First-principles data

formula  space group  case  method  remark  result
RuRhCo  P3m1  -  DFT (PBEsol)  -  unit-cell parameter a 2.624 Å; c 6.306 Å
K2SrBe2F8  R-3m  Mg_Be, 1 out of 8  r2SCAN meta-GGA  -  ΔE_sub 0.64 eV
Au4Pd3  Immm  -  r2SCAN meta-GGA  -  computed E_g 0.00 eV
V3Mo5N8  P2/m  neutral V-on-Mo antisite (site 1 of 4), 32-atom cell  r2SCAN meta-GGA  -  DOS near E_F (about ±0.4 eV) 0.324 states/eV per atom
Sr2Pd2Ga  Immm  -  DFT-LDA  -  atomic volume 22.5 A^3/atom
V2CS  R-3m  Va_V^0, 28-atom simulation cell  DFT (PBEsol)  -  DOS near E_F (about ±0.4 eV) 0.625 states/eV per atom
In2Ga2NSb3  C2  C substituting for N, 1 in 4  HSE06 hybrid DFT  doubtful: it includes the strain energy of another functional's geometry  ΔE_sub 1.72 eV
HfNi4Al3  P4/mmm  neutral Hf vacancy, 32-atom cell, from the pure elements  r2SCAN+SOC  -  formation energy 2.94 eV
wurtz-stannite Cu2HgSiS4  -  -  GW (G0W0 from r2SCAN)  -  computed largest energy gap near the Fermi level 0.997 eV; computed HOMO-LUMO gap 0.997 eV
Nb3MoRu2  -  (010)-oriented film, parent-cubic {110} orientation, thickness of about 13 Å, with replacement of the outermost ruthenium by nickel  HSE06 hybrid DFT  -  DOS near E_F (about ±0.2 eV) 0.611 states/eV per atom
HfSn3S5Se3  Pm  Bi_Sn (site 2 of 3), 1 out of 9  vdW-DF-C09  doubtful  M_tot per cell 0.000 Bohr magnetons; largest local magnetic moment (spin contribution) 0.000 Bohr magnetons
ordered Mg2.5Zn0.5Ga2  P4/mmm  Vac_Ga^0 (site 2 of 2), 40 atoms per supercell, pure elements as reference  DFT (PBEsol)  -  formation energy 0.38 eV